Calculated properties

1. BaRh2GaAs (I4mm), As-site P (P_As), 1-in-5 replacement: HSE06 DOS near E_F (about ±0.4 eV) 0.225 states/eV per atom